HfN (Fm-3m), Ni diffusion via vacancies, on Hf's site, paired with a vacancy of Hf; DFT-r2SCAN; Bader charge on Ni at the saddle point: 0.23 e; Ni magnetic moment at the saddle point: 0.0 Bohr magnetons; relaxation volume at the saddle point: 2.1 Å³; closest Ni-N contact in the saddle-point configuration: 1.96 Å; closest Ni-Hf contact in the saddle-point configuration: 2.55 Å
OSiO* → SiO* + O* on Mo(321); rev-vdW-DF2 (remark: not checked against measurements); ΔE of reaction with adsorbates at infinite separation: -0.84 eV
amorphous InGaZnO4 (cooled at 270 K/ps), Ga atom (bonded to 4 O at 1.82 to 1.88 Å), defect-free, quenched sample 8; LAK on r2SCAN geometries (remark: such values missed their lab check; a learned potential made the glass); C_Q(⁷¹Ga): 14.2 MHz
Al7BN8 (Cm), P at the Al position (P_{Al}), an ordered alloy, on the 4b site with 4 N neighbours at a mean 1.88 Å; DFT-r2SCAN (remark: this charge state isn't settled); shortest P–N bond length, q = +2: 1.61 Å; distance of the P atom from the lattice site, charge +2: 0.13 Å; shortest P–N bond length, q = 0: 1.74 Å; distance of the P atom from the lattice site, charge 0: 0.21 Å; shortest P–N bond length, q = -2: 1.78 Å; distance of the P atom from the lattice site, charge -2: 0.68 Å
H loss from adsorbed C2H6 to give C2H5* and H* on β-Mo2N(001) with Mo/N termination; r2SCAN+rVV10//rev-vdW-DF2 (remark: not checked against measurements); ΔE of reaction with adsorbates at infinite separation: -0.13 eV
Zn–Mo pair (neutral atoms, isolated), lowest electronic state found, spin-unrestricted; scalar-relativistic Hartree-Fock (remark: unlike r2SCAN's); net number of unpaired electrons at 1.6 Å: 6
bare C54-TiSi2(001) slab, reaction HfCp2Cl2 → Hf(C5H5)Cl2* + C5H5* (with further changes of bonds; HfCp2Cl2 = dichlorobis(cyclopentadienyl)hafnium), 1.57 nm² cell, gas at 10 Pa; transition-state theory on optB88-vdW//r2SCAN+rVV10 (remark: r2SCAN+rVV10 missed its lab check on sticking probabilities; a higher saddle may lie on the way; other bonds change too; the saddle may be that of another motion; the slab has a lower form); log10 kr (reverse reaction, kr in s⁻¹) at 250 °C: 7.1; log10 of the reactive sticking probability at 250 °C: 0.0
CH3CH2CH2CH2 adsorbed on the (110) facet of tetragonal-phase MoSi2 terminated by molybdenum and silicon; optB88-vdW//rev-vdW-DF2 (remark: the same calculation in rev-vdW-DF2 missed its lab check); energy of formation from CH4(g) and H2(g): 1.82 eV